Computed values

At the r2SCAN+rVV10 level, a freestanding HfO2 membrane with (101) faces and 8 cation layers, derived from the polar oIII polymorph (Pca2_1) (polar axis along c, 3 HCl adsorbed on each surface per 36 Å² cell) (remark: not checked against measurements; the bare film is only metastable; it may have no barrier to the lower form; sensitive to the arrangement of H; only metastable) shows a change in ionization potential relative to the bare film (from the bulk VBM, averaged over both surfaces) of 2.07 eV.
According to HSE06 on r2SCAN+rVV10 geometries, a freestanding Hf0.5Zr0.5O2 membrane with (010) faces and 8 cation layers, derived from the polar oIII polymorph (Pca2_1) (spontaneous polarization along c, Hf/Zr/Hf/Zr plane sequence, top and bottom surfaces each with 2 H2O added per 27 Å²) (remark: not checked against measurements; sensitive to the arrangement of H) has a change in ionization potential relative to the bare film (from the bulk VBM, averaged over both surfaces) of -0.44 eV.
At the one-shot HSE06 on r2SCAN+rVV10 orbitals and geometries level, a free-standing La2O3 (10-11) thin film of 6 cation layers (hexagonal, P-3m1) (hkl for a 3.9 × 3.9 × 6.1 Å cell, 2×1 in-plane cell, +5 H2O per face per 55 Å²) (remark: not checked against measurements; sensitive to the arrangement of H) shows a change in ionization potential relative to the bare film (from the bulk VBM, averaged over both surfaces) of 3.41 eV.
According to one-shot HSE06 on r2SCAN+rVV10 orbitals and geometries, a free-standing (011) film of 8 cation layers cut from polar orthorhombic (Pca21) ZrO2 (polar axis c, with 1 × (O replaced by NH) on each face per 38 Å² cell) (remark: not checked against measurements; the bare film is only metastable; it may have no barrier to the lower form; sensitive to the arrangement of H; only metastable) has a change in ionization potential relative to the bare film (from the bulk VBM, averaged over both surfaces) of -0.07 eV.